Within TM, Sb on the S site (SbS) in Ti2S3 in R-3, no. 148 (1/18 substitution) is found to have a near-Fermi-level density of states (DOS, window half-width ≈ 0.4 eV) of 0.635 states/eV per atom.
Within GGA-PBEsol, the (100) surface of Ni2ZrSi2 in P4/nmm, no. 129 (film 7.6 angstroms in thickness) is found to have an electron work function of 4.43 eV.
Ga3Al3B2P8 in R3m was studied in HSE06 (remark: doubtful: it includes the strain energy of another functional's geometry), where its formation energy equals -0.39 eV/atom.
Within AM05, ZnCaBa4 in P4/mmm, no. 123 is found to have a formation energy of 0.09 eV/atom.
MnSe2O5 in C2/c, no. 15 was studied in HSE06, where its shortest interatomic distance d_min equals 1.650 Å.
Within LDA, the (110) surface of ZnCuAs in F-43m, no. 216 (film 10.1 angstroms in thickness) is found to have an electron work function of 5.03 eV.
Within PET-OMat-S (machine-learned potential), the (10-10) surface of Ga4NiRh2La in R-3m, no. 166 (film 6.0 angstroms in thickness) is found to have a surface energy of 1.32 J m-2.
Within r2SCAN+rVV10, Ru on the Ge site (RuGe) in GeS2 in P4_2/nmc, no. 137 (1/8 substitution) (remark: doubtful: it includes the strain energy of another functional's geometry) is found to have a ΔE_sub of 1.62 eV.
A neutral Ag antisite on the Au site (AgAu) in ZnAgAu2 in P4/mmm, no. 123 (pure-element reservoirs, 32-atom supercell) was studied in r2SCAN+SOC (remark: doubtful: it includes the strain energy of another functional's geometry), where its formation energy equals 0.19 eV.
An isolated sheet of SbSe2 in C2/m, no. 12 (4L) was studied in HSE12s, where its ionization potential equals 5.18 eV.
An isolated sheet of InSbTe3 in Pnma, no. 62 (3L) was studied in r2SCAN+rVV10+SOC, where its harmonic mean of the directional hole effective masses equals 0.359 m₀.
Within MACE-MPA-0 (machine-learned potential), the (001) surface of Ga3Pd2Mg2 in C2/m, no. 12 (film 18.6 angstroms in thickness) is found to have a surface energy of 1.04 J m-2.
ZrNi3Ge2 in P63/mmc was studied in LDA (remark: doubtful: it includes the strain energy of another functional's geometry), where its formation energy equals -0.54 eV/atom.
An isolated sheet of BiSe2 in C2/m, no. 12 (1 monolayer) was studied in HSE06+D3, where its avg. NN distance r_NN equals 2.564 Å, its thickness d from the bottommost to the topmost atom equals 3.342 Å, its length of lattice vector a equals 4.196 Å and its b equals 15.58 Å.
Sn on the Ir site (SnIr) in IrSr4O6 in R-3c, no. 167 (1/4 substitution) was studied in MS0, where its net spin magnetic moment per cell equals 3 Bohr magnetons and its highest spin moment of any atom equals 0.696 Bohr magnetons.
A neutral Mo antisite on the W site (MoW) (next to 9 Co, 1 Mo and 2 W) in Co3MoW2 in Pmm2, no. 25 (pure-element reservoirs, 36-atom supercell) was studied in PET-OMat-S (machine-learned potential), where its formation energy equals 0.01 eV.